Simulation summary

Crystal & Space group & Case & Theory & Remark & Surface energy relative to the bulk and H2 molecules [J/m²] \\
\hline
ordered Si0.5Sn0.5 & F-43m & (110)-oriented surface, 8.6 Å film, hydrogen-capped & SevenNet-l3i5 (machine-learned potential) & - & 0.537 \\
SiGe & Pmm2 & (010) surface, 5.9 Å film, hydrogen-capped & rVV10 & doubtful: it includes the strain energy of another functional's geometry & 0.363 \\
Si3GeSn2 & P3m1 & (11-20)-oriented surface, 6.1 Å film, hydrogen-capped & DFT (PBEsol) & - & 0.103 \\
beta-carborundum & - & (110)-oriented surface, 9.2 Å film, hydrogen-capped & PBE+D3(BJ) & doubtful: it includes the strain energy of another functional's geometry & 0.221 \\
Sn2Ge3 & C2/m & (100) surface, 12.5 Å film, hydrogen-capped & MACE-MPA-0 (machine-learned potential) & - & 0.374 \\
elemental silicon (Si) & - & (110)-oriented surface, 15.5 Å film, hydrogen-capped & MACE-MPA-0 (machine-learned potential) & - & 0.021 \\
SnSi3 & P3m1 & (11-20) surface, 8.0 Å film, hydrogen-capped & DFT (PBEsol) & - & 0.133 \\
ordered Ge0.8Si0.2 & C2/m & (100)-oriented surface, 5.7 Å film, hydrogen-capped & DFT (PBE) & doubtful: it includes the strain energy of another functional's geometry & 0.410 \\
SnGe & F-43m & (110) surface, 8.6 Å film, hydrogen-capped & DFT (PBE) & - & 0.430 \\
diamond-cubic Ge & Fd-3m & (111) surface, 9.8 Å film, hydrogen-capped & r2SCAN meta-GGA & doubtful: it includes the strain energy of another functional's geometry & 0.313 \\
SnGeSi & Imm2 & (100) surface, 8.3 Å film, hydrogen-capped & PBE+D3 & doubtful: it includes the strain energy of another functional's geometry & 0.262 \\
SnSi2 & Imm2 & (010) surface, 18.6 Å film, hydrogen-capped & PET-MAD-S 1.6 (machine-learned potential) & - & 0.410 \\
ordered Ge0.75Sn0.25 & C2/m & (110)-oriented surface, 4.0 Å film, hydrogen-capped & r2SCAN meta-GGA & doubtful: it includes the strain energy of another functional's geometry & 0.396 \\
Si5C & I-4m2 & (100)-oriented surface, 7.1 Å film, hydrogen-capped & PET-OMAD-S (machine-learned potential) & - & -0.276 \\
Ge2Si & I-4m2 & (100)-oriented surface, 8.0 Å film, hydrogen-capped & PET-MAD-S 1.6 (machine-learned potential) & - & 0.357 \\
ordered Sn0.25Si0.25Ge0.5 & P3m1 & (11-20)-oriented surface, 6.2 Å film, hydrogen-capped & DFT (PBEsol) & - & 0.290 \\
GeSi3 & P2/m & (001) surface, 13.4 Å film, hydrogen-capped & DFT (PBEsol) & doubtful & 0.238 \\
alpha-Sn & Fd-3m & (110) surface, 18.8 Å film, hydrogen-capped & DFT (PBE) & - & 0.477 \\
SnGe4Si & P3m1 & (11-20)-oriented surface, 8.2 Å film, hydrogen-capped & PET-MAD-S 1.6 (machine-learned potential) & - & 0.350 \\
SnSi5 & Imm2 & (010) surface, 17.8 Å film, hydrogen-capped & DFT-LDA & doubtful: it includes the strain energy of another functional's geometry & 0.076 \\
Sn2SiGe3 & P3m1 & (11-20)-oriented surface, 4.2 Å film, hydrogen-capped & PET-OMat-S (machine-learned potential) & - & 0.215 \\
Ge3Si & P3m1 & (11-20) surface, 11.9 Å film, hydrogen-capped & PET-OMat-S (machine-learned potential) & - & 0.206 \\
ordered Sn0.5Ge0.25Si0.25 & R3m & (11-20)-oriented surface, 4.2 Å film, hydrogen-capped & r2SCAN meta-GGA & doubtful: it includes the strain energy of another functional's geometry & 0.198 \\
Si3Ge2Sn & P3m1 & (11-20)-oriented surface, 4.1 Å film, hydrogen-capped & MACE-MPA-0 (machine-learned potential) & - & 0.098 \\